Simulation summary

compound & symmetry & case & theory & E$_{strain}$ [meV per atom] & applied uniaxial stress (σ > 0 for tension) [GPa] \\
\hline
PdNi$_2$Si$_3$ (palladium nickel silicide) & P4mm & +2% uniaxial strain along [100], other dimensions held & MACE-MPA-0 (machine-learned potential) & 2.622 & 3.322 \\